Computed values

bare (111) face of copper, (cyclopentadienyl)tris(dimethylamido)hafnium adsorbed on a full inhibitor layer of pyrrole (bound by pyrrole → C4H4N* + ½ H2; 4.0 per nm²), less one molecule per cell,, 1.48 nm² of surface per supercell / r²SCAN+rVV10 / nearest-neighbour distance from the molecule's H to surface Cu: 2.71 Å / precursor Hf height above the top non-hydrogen atom of the undisturbed layer: 1.5 Å / Q_Bader(adsorbate): 0.04 e